DFT results

Q: What does OFR2 give for substitutional indium on the tungsten site in hexagonal tungsten carbide [P-6m2] (on 1 of 18 sublattice sites) (remark: doubtful: it includes the strain energy of another functional's geometry)?
A: The substitution energy is 5.51 eV.

Task: estimate the EAM (force field) result for orthorhombic Al3Zr5 [Fmmm] (remark: doubtful: it relaxed to a cell whose proportions differ from the given one's by over 8%).
Answer: G_VRH 17.65 GPa, Young's modulus (Voigt–Reuss–Hill average) 49.58 GPa, maximum zone-centre vibrational frequency of the computational cell 229.4 1/cm, Poisson's ratio (Voigt–Reuss–Hill average) 0.405, isotropic aggregate VP 4.640 km/s and transverse sound velocity vt of the polycrystalline aggregate 1.855 km/s

Task: estimate the HSEsol result for Mo4Cr5 [I4/mmm].
Answer: computed bandgap 0.00 eV

Task: estimate the HSE06 result for substitutional zirconium on the lanthanum site (4-fold site) in rhombohedral Rh2La3 [R-3] (on 1 of 18 sublattice sites).
Answer: substitution energy 0.61 eV